{"compound": "Cl₅Rb₂STa", "space_group": "I4mm", "method": "r²SCAN", "remark": "doubtful", "conduction-band effective mass [m_e]": 1.78}
{"compound": "HfN₄Nb₂Ta", "space_group": "P4mm", "method": "PBEsol+DMFT", "long-time d-shell moment in the paramagnet (maximum over sites) [μ_B]": 0.093, "max. instantaneous d moment [μ_B]": 1.594}
{"compound": "HfPt₄Se₉Te", "space_group": "P3m1", "system": "(0001) in-plane biaxial strain of +1.6%", "method": "HSE06+D3(BJ)", "volume [Å³ per atom]": 20.7}
{"compound": "rock-salt CaO", "space_group": "Fm-3m", "system": "-1% biaxial strain in the (110) plane", "method": "BLYP+D3", "E(ε) − E(0) [meV per atom]": 2.186, "average in-plane normal stress (+ tensile, − compressive) [GPa]": -2.536}